Calculated properties

[r2SCAN meta-GGA] NbCoRu (space group P63/mmc): mean interband ε2 from 800 to 2500 nm = 34
[r2SCAN meta-GGA] EuNi2Si2 (space group I4/mmm): bulk modulus = 113 GPa